DFT results

DFT-PBEsol gives S on the Ni sublattice at the Σ7 (321)[-111] symmetric tilt GB of CsCl-ordered NiAl (A = 0.92 nm² per solute) (remark: not checked against measurements) a minimum segregation energy over all sites, relative to a substitutional site in bulk NiAl (negative if bound) of -1.44 eV.